DFT results

[r2SCAN meta-GGA] yttrium oxide (Y2O3) (space group Pbcn): energy relative to the Ia-3 structure = 63.85 meV/atom